compound	symmetry	case	method	remark	result
orthorhombic NbRuMo₂	Imm2	-	r2SCAN+SOC	-	electronic density of states near the Fermi level (within about 0.2 eV) 0.892 states/eV per atom; Fermi velocity averaged over the Fermi surface 4.056 10⁵ m/s
Sc2MgO4	R3m	-	r²SCAN	-	electron effective mass 0.81 m_0
CaAg2Ge2	I4/mmm	-2% uniaxial strain along [110]	HSE06	-	computed electronic band gap 0.0 eV
tetragonal Cu₂GaBS₄	I4̄	-	PBEsol	-	ε(0) 10
rhombohedral CuAl₄	R3̄m	-	LDA	-	volume 15 Å³/atom
tetragonal CuAgHgSiTe₄	I4̄	-	OFR2	-	mixing enthalpy with respect to I4̄2m Cu₂HgSiTe₄ and I4̄2m Ag₂HgSiTe₄ -0.712 meV per atom
trigonal BaCa₂Br₆	P3̄1m	-	PET-MAD-S 1.6 (machine-learned potential)	-	enthalpy of formation -2.5 eV atom⁻¹
tetragonal CsNaOsO₄	I4̄	-	WC	-	lowest optical-branch frequency at the BZ center (negative for an imaginary mode) 73.51 1/cm
rhombohedral HgGa₄P₄Te	R3m	on the lattice of HgGa4P4Se	PET-MAD-S 1.6 (machine-learned potential)	without LO-TO splitting	highest optical phonon frequency at Γ 395 1/cm
monoclinic Cu₃AsTe₂Se₂	C2	-	MACE-MPA-0 (machine-learned potential)	-	GH 12.22 GPa; E_VRH 33.69 GPa; Poisson's ratio from the Hill-averaged bulk and shear moduli 0.379; polycrystalline longitudinal sound velocity 3.316 km/s; vt (polycrystal) 1.465 km/s; elastic Debye temperature θD 168.9 K
trigonal CrHfAs₂	P3̄m1	-	r2SCAN+SOC	-	electronic density of states near the Fermi level (within about 0.4 eV) 0.419 states/eV per atom; maximum site-projected spin moment 3.254 Bohr magnetons; largest magnitude of the atomic orbital moment μL 0.018 Bohr magnetons
cubic ZrFeRhGa	F4̄3m	+1.5% biaxial strain in the (001) plane, other dimensions held	r²SCAN	-	electronic density of states near the Fermi level (within about 0.2 eV) 0.109 states/eV per atom; E_strained − E_unstrained 8.795 meV per atom; half-trace of the in-plane stress tensor (compression negative) 6.234 GPa